Crystal; Space group; System; Theory; Strain normal to the (0001) plane [%]
SrCaNI; P-3m1; -1% biaxial strain in the (0001) plane; r2SCAN meta-GGA; 0.498
GaAl5PAs5; P3m1; -2.4% biaxial strain in the (0001) plane; r2SCAN meta-GGA; 1.060
D019 MoIr3; -; under biaxial strain of -0.75% in the (0001) plane; r2SCAN meta-GGA; 0.466
Hf2SnSe6; P-3m1; +1% biaxial strain in the (0001) plane; HSE06+D3; -0.471